DFT results

orthorhombic TaMnNi₅Rh in Pmmm by PBEsol → density of states within about 0.2 eV of the Fermi energy 0.765 states/eV per atom, spin polarisation near the Fermi level 7.11 %, maximum atom-resolved spin moment 3.306 μ_B
Mg2CdY3Cu3 in Amm2, -2.25% biaxial strain in the (001) plane by LDA → density of states within about 0.2 eV of the Fermi energy 0.800 states/eV per atom
trigonal SrCu₂SnSb₂ in P-3m1 by LDA → density of states within about 0.2 eV of the Fermi energy 0.185 states/eV per atom, Voigt–Reuss–Hill shear modulus 28.22 GPa, Hill Young's modulus E_H 73.58 GPa, elastic stiffness constant C11 120.6 GPa, elastic stiffness constant C12 64.04 GPa, elastic stiffness constant C13 45.47 GPa
trigonal BaYCu₂Sn₂ in P-3m1, using the BaYCu₂Pb₂ cell parameters by PBEsol → density of states within about 0.2 eV of the Fermi energy 0.456 states/eV per atom
LiAu2 in Fd-3m by HSE06 → density of states within about 0.2 eV of the Fermi energy 0.213 states/eV per atom
W5Ni in Cmmm by HSE06 → density of states within about 0.2 eV of the Fermi energy 0.341 states/eV per atom
rutile VO₂ in P4₂/mnm, +1.12% [110]/[001] shear strain by AM05 → density of states within about 0.2 eV of the Fermi energy 0.536 states/eV per atom, spin polarisation near the Fermi level 83.97 %, maximum atom-resolved spin moment 1.022 μ_B
tetragonal Ru₂Al₃ in I4/mmm by LDA (remark: doubtful: the average over energy may be far from the value at the Fermi level itself, and can even change the other way) → density of states within about 0.2 eV of the Fermi energy 0.263 states/eV per atom
cubic IrIn₂ in Fm-3m, using the IrPb₂ cell parameters by sX-LDA → density of states within about 0.2 eV of the Fermi energy 0.450 states/eV per atom, avg. Fermi velocity v_F 9.509 10⁵ m/s
tetragonal BaLaTi₂S₅ in P4/mmm by vdW-DF3-opt2 → density of states within about 0.2 eV of the Fermi energy 0.408 states/eV per atom
TaNb2CN2 in P-3m1 by TPSS → density of states within about 0.2 eV of the Fermi energy 0.428 states/eV per atom
Co3Zn2Ga in P-3m1 by r2SCAN → density of states within about 0.2 eV of the Fermi energy 0.606 states/eV per atom
tetragonal MgIr₂Ga₂ in P4/mbm, under 6 GPa pressure by OFR2 → density of states within about 0.2 eV of the Fermi energy 0.238 states/eV per atom
cubic CoPtAs in F-43m, using the CoNiAs cell parameters by HSE06 → density of states within about 0.2 eV of the Fermi energy 0.323 states/eV per atom, spin polarisation near the Fermi level 19.87 %, maximum atom-resolved spin moment 1.222 μ_B
tetragonal Hf₂Co₂Cu in P4/mbm by HSE06 (remark: doubtful: it relaxed to a cell whose proportions differ from the given one's by over 8%) → density of states within about 0.2 eV of the Fermi energy 0.509 states/eV per atom
monoclinic PtTaNbTe₆ in Cm by HSE12s → density of states within about 0.2 eV of the Fermi energy 0.205 states/eV per atom
Nb3TiSi2Sn2 in P3m1 by PBEsol → density of states within about 0.2 eV of the Fermi energy 0.427 states/eV per atom, Voigt–Reuss–Hill shear modulus 63.06 GPa, Hill Young's modulus E_H 163.2 GPa, elastic stiffness constant C11 175.4 GPa, elastic stiffness constant C12 97.00 GPa, elastic stiffness constant C13 114.4 GPa
tetragonal Ti₄CrN₄ in I4/m, +1.2% (001) biaxial strain by PBEsol → density of states within about 0.2 eV of the Fermi energy 0.372 states/eV per atom, spin polarisation near the Fermi level -25.66 %, maximum atom-resolved spin moment 0.581 μ_B, strain energy 5.271 meV/atom, average in-plane stress (σ_xx + σ_yy)/2 (tensile > 0) 6.805 GPa
tetragonal Pd₄Ag₂ZnGa in P4/mmm, using the Pd₄Ag₂ZnHg cell parameters by HSE06 → density of states within about 0.2 eV of the Fermi energy 0.270 states/eV per atom
Au2CuBi in P4/mmm by PBEsol → density of states within about 0.2 eV of the Fermi energy 0.295 states/eV per atom, avg. Fermi velocity v_F 8.480 10⁵ m/s
tetragonal V₅Mn₃ in P4/mmm by PBEsol → density of states within about 0.2 eV of the Fermi energy 0.434 states/eV per atom
rhombohedral Pd₃SeS₅ in R3, +2% (0001) biaxial strain by HSE06+D3(BJ) → density of states within about 0.2 eV of the Fermi energy 0.218 states/eV per atom
Y2Pt2In in P4/mbm by r2SCAN (remark: doubtful) → density of states within about 0.2 eV of the Fermi energy 0.497 states/eV per atom
hexagonal MgTi₂B₆ in P6/mmm by r2SCAN → density of states within about 0.2 eV of the Fermi energy 0.195 states/eV per atom, Voigt–Reuss–Hill shear modulus 221.0 GPa, Hill Young's modulus E_H 497.7 GPa, elastic stiffness constant C11 599.5 GPa, elastic stiffness constant C12 68.69 GPa, elastic stiffness constant C13 66.01 GPa